We ran TASK on interstitial-type O defect near the boundary of non-crystalline Al2O3 on non-crystalline InGaZn4O7 (5.4 Å into the amorphous Al2O3 from interface 2, bonded to 1 O at charge +2, bonded to 4 Al at charge -2) (remark: one site in one model; a metastable level in HSE06; the defect moves or rebonds away from this site; its depth differs with its charge; the same calculation in HSE06 missed its lab check) and found that its (0/-1) charge transition level above the VBM of amorphous InGaZn4O7 is 1.02 eV.
We ran TASK on V_O+NH near the interface of amorphous HfO2 on amorphous InGaZn4O7 (0.2 Å into the amorphous HfO2 from interface 1) (remark: one site in one model; a metastable level in HSE06; the glass itself may hold the carrier; the passivant doesn't stay bonded at the defect; includes a wider rearrangement of the stack; the same calculation in HSE06 missed its lab check) and found that its (+3/+2) charge transition level above the VBM of amorphous InGaZn4O7 is 1.42 eV and its (+2/+1) charge transition level above the VBM of amorphous InGaZn4O7 is 1.81 eV.